Calculated properties

crystal, system, method, remark, result
Si(001)–SiO2 interface, Si atom (bonded to 1 O at 1.68 Å and 3 Si at 2.33 to 2.58 Å; 1.4 Å from the defect's centre; 0.7 Å into the Si from the interface) at an O vacancy (charge 0; 0.3 Å into the Si from the interface) in a stack, HSE06 ΔSCF, atoms' shifts narrowly missed their lab check; one small model of the interface; the frozen core made Si's shifts 12% too large in test molecules, Si 2p binding energy minus its mean over interior atoms of the silicon without the defect 1.16 eV
silicon-I, "boron interstitial, charge -1, atom: Si with 4 Si at 2.30 to 2.33 Å, bonded to the defect's own Si", HSE06 ΔSCF on r2SCAN geometries, such values missed their lab check; one k-point can split like atoms by about 0.3 eV; the frozen core may make Si's shifts 10 to 20% too large, Si 2p core-level binding energy shift from the defect-free crystal -0.83 eV